Within HSE06 hybrid DFT, orthorhombic Rb4CuAgP2 in Amm2, no. 38 (SL with (m, n) = (2, 2)) is found to have a density of 3.863 g/cm³, a mean distance to the nearest neighbour of 2.918 Å, a lattice constant a of 12.28 Å, a lattice constant b of 10.40 Å, a lattice constant c of 7.746 Å and a mean distance from Ag to its 2 nearest neighbours of 2.442 Å.
Within DFT-LDA, trigonal SrPbH2O2ClBr in P3m1, no. 156 (SL with (m, n) = (1, 1)) is found to have an electron effective mass of 0.44 m_e.
Within HSE06 hybrid DFT, monoclinic LiSeAsS in Pm, no. 6 is found to have a computed band gap of 0.48 eV.
orthorhombic TiNb2 in Cmcm, no. 63 was studied in HSE06 hybrid DFT, where its formation energy equals 0.08 eV/atom.